compound & case & theory & remark & energy relative to N on the surface [eV] \\
\hline
interstitial N impurity in the subsurface of Ru(10-15) (stepped) & the most weakly bound atom of an adsorbed layer of 4.9 N atoms/nm² (5 per cell), with the others left on the surface, most stable site up to 2.15 Å deep & r2SCAN+rVV10 on rescaled rev-vdW-DF2 geometries & the same calculation in rev-vdW-DF2 missed its lab check on pure metals & 1.29 \\
subsurface N_i at the Si/Ti-terminated C54-TiSi2(131) surface & axes a < b < c, the most weakly bound atom of an adsorbed layer of 5.4 N atoms/nm² (4 per cell), with the others left on the surface, most stable site up to 2.15 Å deep & RPBE on rescaled rev-vdW-DF2 geometries & the same calculation in rev-vdW-DF2 missed its lab check on pure metals; metastable, as a structure with a displaced host atom lies lower & 1.15 \\
subsurface interstitial N under the Si-terminated hexagonal MoSi2(10-11) surface & the most weakly bound atom of an adsorbed layer of 5.6 N atoms/nm² (4 per cell), with the others left on the surface, most stable site 2.15 to 4.3 Å deep & r2SCAN+rVV10 on rescaled rev-vdW-DF2 geometries & the same calculation in rev-vdW-DF2 missed its lab check on pure metals; the layer reconstructs the surface, and other reconstructions may be lower; reference state: metastable, as a structure with another adatom moved lies lower & 2.49 \\
atomic nitrogen incorporated interstitially just below the Al-terminated (110) facet of Al3Ti & the most weakly bound atom of an adsorbed layer of 5.7 N atoms/nm² (4 per cell), with the others left on the surface, most stable site 2.15 to 5 Å deep & rev-vdW-DF2 & this method missed its lab check on pure metals & 0.37 \\
Al-terminated θ-CuAl2(001) with subsurface interstitial N & the most weakly bound atom of an adsorbed layer of 5.5 N atoms/nm² (4 per cell), with the others left on the surface, most stable site 2.15 to 5 Å deep & rev-vdW-DF2 & this method missed its lab check on pure metals & 0.57 \\
subsurface interstitial N under the Al-terminated NiAl(100) surface & the most weakly bound atom of an adsorbed layer of 10.6 N atoms/nm² (7 per cell), with the others left on the surface, most stable site up to 2.15 Å deep & RPBE on rescaled rev-vdW-DF2 geometries & the same calculation in rev-vdW-DF2 missed its lab check on pure metals; metastable, as a structure with another adatom moved lies lower & 2.90 \\